| Compound | Symmetry | System | Theory | Remark | Result |
|---|---|---|---|---|---|
| LaScGa2 | P4/mmm | [001] axis strained by +1%, remaining dimensions unchanged | HISS | - | density of states N(E) averaged over approximately EF ± 0.2 eV 0.435 states/eV per atom; average vF 5.333 10⁵ m/s |
| CaScLi2Ga2 | P-3m1 | +3% isotropic strain within the (0001) plane | DFT (r2SCAN) | - | density of states N(E) averaged over approximately EF ± 0.2 eV 0.582 states/eV per atom; E_strain 13.12 meV per atom; ⟨σ∥⟩ (tension positive) 3.084 GPa |
| Ta2Co | I4/mcm | +1% isotropic strain within the (110) plane | MS0 | doubtful: the average over energy may be far from the value at the Fermi level itself, and can even change the other way | density of states N(E) averaged over approximately EF ± 0.2 eV 0.871 states/eV per atom |
| Ir2Rh | Immm | - | DFT-LDA | - | density of states N(E) averaged over approximately EF ± 0.2 eV 0.943 states/eV per atom; average vF 5.665 10⁵ m/s |
| IrPd | P4/mmm | - | N12 | - | density of states N(E) averaged over approximately EF ± 0.2 eV 1.254 states/eV per atom; average vF 3.950 10⁵ m/s; G_VRH 118.8 GPa; modulus of elasticity (Hill average) 310.6 GPa; stiffness matrix element C11 440.7 GPa; stiffness matrix element C12 165.1 GPa |
| RuRh2Al4 | Cmmm | - | DFT (PBEsol) | - | density of states N(E) averaged over approximately EF ± 0.2 eV 0.386 states/eV per atom; G_VRH 83.14 GPa; modulus of elasticity (Hill average) 215.2 GPa; ν (Hill average) 0.294; longitudinal sound velocity vl (polycrystalline) 6.502 km/s; shear sound speed (polycrystalline) 3.509 km/s |
| Zr3S4Te2 | P3m1 | - | rVV10 | - | density of states N(E) averaged over approximately EF ± 0.2 eV 0.285 states/eV per atom; G_VRH 19.72 GPa; modulus of elasticity (Hill average) 49.44 GPa; stiffness matrix element C11 95.62 GPa; stiffness matrix element C12 22.03 GPa; stiffness matrix element C13 12.67 GPa |
| LaPtNiSn | R3m | - | vdW-DF-cx | - | density of states N(E) averaged over approximately EF ± 0.2 eV 0.621 states/eV per atom; average vF 4.561 10⁵ m/s |
| HfWTi2Si4 | Pm | same cell size and shape as HfZrTi2Si4 | HISS+SOC | - | density of states N(E) averaged over approximately EF ± 0.2 eV 0.372 states/eV per atom |
| BaScSi | P4/nmm | - | DFT-LDA | - | density of states N(E) averaged over approximately EF ± 0.2 eV 0.955 states/eV per atom |
| MoSi2-type Cr2Al | - | uniaxial [100] strain of -2% | DFT-LDA | - | density of states N(E) averaged over approximately EF ± 0.2 eV 0.836 states/eV per atom; average vF 2.800 10⁵ m/s; E_strain 4.985 meV per atom; applied uniaxial stress (σ > 0 for tension) -6.809 GPa |
| Ti4C2SbAs | P-6m2 | - | LAK | - | density of states N(E) averaged over approximately EF ± 0.2 eV 0.517 states/eV per atom |